First-principles data

| formula | space group | theory | remark | maximum local moment m_max [μB] | magnetization [T] | energy by which FM order is favored over the best competing order [meV per magnetic atom] |
|---|---|---|---|---|---|---|
| MoHf₇O₁₆ | P1, triclinic | r2SCAN | the magnetic order is undecided | 1.11 | 0.09 | -1 |